First-principles data

hexagonal TiSeTe [P63mc], on the lattice of MoSeTe
functional: r2SCAN
electronic density of states near the Fermi level (within about 0.2 eV): 0.667 states/eV per atom

Ag5AuSn2 [Pm], on the lattice of Ag5CuSn2
functional: PBE
electronic density of states near the Fermi level (within about 0.2 eV): 0.257 states/eV per atom